## AlCoRuTa (space group P4mm), external pressure of 2 GPa
MACE-MPA-0 (machine-learned potential) results
lowest optical-branch frequency at the BZ center (negative for an imaginary mode): 135.1 1/cm

## GaInSc2O6 (space group R3)
r²SCAN results
lowest optical-branch frequency at the BZ center (negative for an imaginary mode): 154.4 1/cm
average high-frequency dielectric constant: 4.321
n_∞ (orientational average): 2.079
birefringence (n_e − n_o): -0.053

## MgGeTi2O6 (space group R3)
r²SCAN results
lowest optical-branch frequency at the BZ center (negative for an imaginary mode): -78.97 1/cm

## La2BiAlO6 (space group P4/mmm)
GGA-PBE results
lowest optical-branch frequency at the BZ center (negative for an imaginary mode): -257.5 1/cm

## TiNbCr2C2 (space group P4mm)
SevenNet-0 (machine-learned potential) results
lowest optical-branch frequency at the BZ center (negative for an imaginary mode): 123.8 1/cm

## ordered AlSe0.5S0.5 (space group Pmn21)
SevenNet-0 (machine-learned potential) results
remark: doubtful: it relaxed to a cell whose proportions differ from the given one's by over 8%
lowest optical-branch frequency at the BZ center (negative for an imaginary mode): 48.50 1/cm

## Sn2Fe6Hf3C (space group P-3m1)
PET-OMat-S (machine-learned potential) results
lowest optical-branch frequency at the BZ center (negative for an imaginary mode): -289.9 1/cm

## hafnium germanate (space group Pmmn)
GGA-PBE results
lowest optical-branch frequency at the BZ center (negative for an imaginary mode): -123.6 1/cm

## PbZrBa2O6 (space group P4/mmm), ε_biax = +1.2% in the (001) plane
SevenNet-l3i5 (machine-learned potential) results
lowest optical-branch frequency at the BZ center (negative for an imaginary mode): 51.19 1/cm

## Co3Au3Sn2 (space group P-6m2)
PET-OMat-S (machine-learned potential) results
lowest optical-branch frequency at the BZ center (negative for an imaginary mode): 35.81 1/cm

## GeSi2 (space group P-3m1), ε_biax = -2% in the (0001) plane
Tersoff (force field) results
lowest optical-branch frequency at the BZ center (negative for an imaginary mode): 116.9 1/cm

## ZrIrP2 (space group P4/nmm)
r²SCAN results
lowest optical-branch frequency at the BZ center (negative for an imaginary mode): 62.92 1/cm

## AlInPAs (space group Pmm2)
GGA-PBE results
lowest optical-branch frequency at the BZ center (negative for an imaginary mode): 81.65 1/cm

## Be3Cd3SSe5 (space group P3m1)
GGA-PBE results
lowest optical-branch frequency at the BZ center (negative for an imaginary mode): 23.14 1/cm

## Sb2Se2Te (space group R3m)
PET-OMat-S+D3(BJ) (machine-learned potential) results
lowest optical-branch frequency at the BZ center (negative for an imaginary mode): 49.57 1/cm

## ordered PbS0.5Se0.5 (space group R-3m), +3% (11-20) biaxial strain, out-of-plane dimension fixed
GGA-PBE results
lowest optical-branch frequency at the BZ center (negative for an imaginary mode): -57.57 1/cm